[MACE-MPA-0+D3(BJ) (machine-learned potential)] ordered Mo0.5W0.5SSe in P3m1, nitrogen incorporated on the selenium sublattice (next to 3 Mo), substitution level 1/8: substitution energy = 1.62 eV
[PBE0@PBE] GeO2, (101) film, about 7 Å thick, with S for the outermost O: electron affinity = 4.54 eV
[r2SCAN] BaTiSO2 in P4/mmm: volume = 16.2 Å³ per atom
[PBE] ordered Ge0.5Si0.5O2 in P21, neutral silicon interstitial, 24-atom cell, chemical potentials of the pure elements (remark: doubtful: it includes the strain energy of another functional's geometry): formation energy = 0.75 eV
[GFN1-xTB (tight binding)] ordered AlP0.75As0.25 in I212121: highest zone-centre vibration of the computed cell = 417.6 cm⁻¹
[WC] ZrTaC2 in P4/mmm: density of states within about 0.4 eV of the Fermi level = 0.256 states/eV per atom
[LDA] ordered Ge0.3Si0.7 in Cm, boron incorporated on the silicon sublattice (site 2 of 7), substitution level 1/21 (remark: doubtful): calculated widest gap near the Fermi level = 0.330 eV; vs experiment: Ge0.3Si0.7 (alloy, amorphous): optical gap 1.5 eV (film, hydrogenated amorphous alloy)
[SevenNet-0+D3(BJ) (machine-learned potential)] hafnon (hafnium orthosilicate), (110) surface plane, 9.4 Å thick layer: surface energy = 1.57 J/m²
[r2SCAN+D3(BJ)] Rb2SbCl6, film, in (111) orientation,, slab thickness of about 12 Å: work function = 5.27 eV
[PBE+D3] InGaAlAs3 in Cm, (010) surface plane, 4.2 Å thick layer (remark: doubtful: it includes the strain energy of another functional's geometry): surface energy = 0.64 J/m²
[SevenNet-0 (machine-learned potential)] Ba3GeO5 in I4/mcm: volume = 18.1 Å³ per atom
[r2SCAN] gamma-LiV2O5, titanium incorporated on the vanadium sublattice (8-fold site), substitution level 1/8: net spin moment of the cell = 2.999 μB, largest spin moment on one atom = 0.941 μB
[PBE] TiCrAlC in P-3m1, (10-10) surface plane, 7.7 Å thick layer (remark: doubtful): mean distance to the nearest neighbour = 2.148 Å, distance between the film's outermost nuclei = 6.799 Å, shortest distance between two atoms = 1.903 Å
[PBEsol] Li3AgPCl in R3m, (11-20) surface plane, 3.5 Å thick layer: mean distance to the nearest neighbour = 2.349 Å, distance between the film's outermost nuclei = 2.721 Å, shortest distance between two atoms = 2.288 Å
[PBEsol] TiSi2O6 in C2: density = 2.503 g/cm³, mean distance to the nearest neighbour = 1.647 Å, lattice constant a = 9.404 Å, lattice constant b = 4.964 Å, lattice constant c = 5.688 Å, β of the conventional cell = 91.40 °
[PBE] Ni2Cu2Al3 in C2/m, (001) surface plane, 5.9 Å thick layer: mean distance to the nearest neighbour = 2.393 Å, distance between the film's outermost nuclei = 4.406 Å, shortest distance between two atoms = 2.297 Å
[RPBE] ordered HfS0.5SeTe0.5 in P3m1 (remark: doubtful): density of states within about 0.4 eV of the Fermi level = 0.156 states/eV per atom
[PBE] calcium digermanide (CaGe2) in P-3m1, (11-20) surface plane, 6.1 Å thick layer: work function = 3.95 eV
[PBEsol] corundum-type indium(III) oxide: formation energy = -1.61 eV per atom; vs experiment: formation enthalpy -925.92 kJ/mol (α, 298 K)
[PBE+D3(BJ)] epsilon-gallium(II) selenide, two-dimensional structure, 2-layer slab: mean distance to the nearest neighbour = 2.468 Å, height between the outermost atoms = 12.79 Å, mean spacing of the layers = 7.962 Å
[LDA] Ti3Ag in P63/mmc, (0001) surface plane, 4.8 Å thick layer: density of states within about 0.2 eV of the Fermi level = 1.842 states/eV per atom
[PBE] half-Heusler TiCoSb in F-43m, (110) surface, 8.3 Å film: electron affinity = 4.07 eV
[PBEsol] nickel metaphosphate (NiP2O6) in P-31m, (11-20) surface plane, 9.0 Å thick layer (remark: not the ground state): ionization energy = 6.97 eV
[PBE+D3(BJ)] ordered HfS1.5Se0.5 in P3m1, neutral selenium vacancy, 24-atom cell, chemical potentials of the pure elements: formation energy = 3.72 eV